Calculated properties

Compound; Space group; Case; Method; Remark; Result; experimental value
In3GaAl2Sb6; #115; -; PBE; doubtful: it includes the strain energy of another functional's geometry; formation energy per atom -0.12 eV/atom; -
Li6SiWTe8; #111; -; HSE06; doubtful: the gap is so narrow that the bands may be crossed or inverted; calculated minimum direct band gap 0.400 eV; -
W2MoTe2SSe3; -; sheet, -0.75% biaxial strain in its plane; PBEsol; doubtful; VBM depth below vacuum 4.99 eV; -
Sn2WMoSe8; #44; -; SCAN; -; electronic density of states near the Fermi level (within about 0.4 eV) 0.195 states/eV per atom; -
Hg4PTe2Br; Pmm2; -; PBE; -; calculated band gap 0.00 eV; -
PdPtSeTe; Pmm2; -; LDA; without LO-TO splitting; highest Γ-point phonon frequency 264 cm-1; -
LiSnBi; #216; -; PET-OMat-S (machine-learned potential); -; lowest zone-center optical phonon frequency (negative if imaginary) 90.67 cm-1; -
ZnSe; F-43m; on the lattice of ZnS; PBE; -; calculated minimum direct band gap 2.002 eV; unstrained ZnSe (wurtzite, P63mc): band gap 2.79 eV (300 K, direct, light polarized normal to c, photoconductivity)
OsPt2Ni; P4/mmm; -; PBEsol; -; formation energy per atom 0.16 eV/atom; -
ordered CoBr1.5I0.5; #187; -; SevenNet-0 (machine-learned potential); -; atomic volume 28.3 Å^3/atom; -
Cd4SSeTe2; Pmm2; -; PBE; -; "density 6.623 g/cm³; average nearest-neighbor distance ⟨dNN⟩ 2.839 Å; a-axis length 4.095 Å; lattice parameter b 5.920 Å; lattice constant c 8.438 Å; average nearest-neighbor distance at the 6-coordinate Cd site 2.951 Å"; -
SnGeSi6; Pm; -; r2SCAN; -; calculated minimum direct band gap 0.498 eV; -
dicalcium lead tetraoxide; #55; -; BLYP; -; hole effective mass (harmonic mean over directions) 1.901 m₀; -
Ta2VN3; #164; at 1.5 GPa; PBE; -; calculated band gap 0.00 eV; -
ordered PdGe0.5Si0.5; #26; +1% uniaxial strain along [001]; PBEsol; -; "longest Pd–neighbour distance in the first coordination sphere 2.947 Å; mean transverse normal strain -0.376 %"; -
TbNi2B2; C2/c; -; PBE; -; formation energy per atom -0.56 eV/atom; -